## tetragonal (P42/nmc) Hf0.5Zr0.5O2 with Sr on 3.12% of the cation sites and Ta on 6.25% of the cation sites, stress-free, one quasi-random Zr15Hf14Ta2SrO64 cell
r²SCAN results
remark: the same calculation in r2SCAN+rVV10 missed its lab check; the tetragonal cell is distorted, and is tetragonal only on average
mean static dielectric constant at fixed strain: 32.6
lowest principal low-frequency permittivity at constant strain, electronic plus ionic: 23.5
intermediate principal low-frequency dielectric constant at constant strain, ionic plus electronic: 35.9
largest eigenvalue of the static dielectric tensor at fixed strain: 38.3